Co (#194), freestanding 1.19-nm-thick (0001)-oriented thin film, slab of 6 atomic layers, ordered H adlayer (9.6 atoms/nm²) on the top surface, 300 K, transport along [11-20] / r²SCAN on rescaled PBEsol geometries (remark: not checked against measurements; for the clean film: a lower magnetic state may have been missed) / ballistic conductance normalized to the clean-film value in the same crystallographic direction 0.829
Al3Sc (#221), freestanding 0.71-nm-thick (111)-oriented thin film, slab of 3 atomic layers, ordered F adlayer (3.5 atoms/nm²) on the top surface, 300 K, transport along [10-1] / PBEsol on rescaled r²SCAN geometries (remark: not checked against measurements; very sensitive to the Fermi level; for the clean film: very sensitive to the Fermi level) / ballistic conductance normalized to the clean-film value in the same crystallographic direction 0.953
TiSi2 (Fddd), free-standing 0.87 nm thick (111) film, with a the shortest axis and c the longest, 14 atomic layers, both faces Si-terminated and cut 0.28 Å above the next Si layer, with 4.4 N atoms/nm² adsorbed in an ordered layer on the top face, 300 K, current along [10-1] / PBEsol on rescaled r²SCAN geometries (remark: not checked against measurements; for the clean film: partly reconstructed from the ideal cut) / ballistic conductance normalized to the clean-film value in the same crystallographic direction 0.867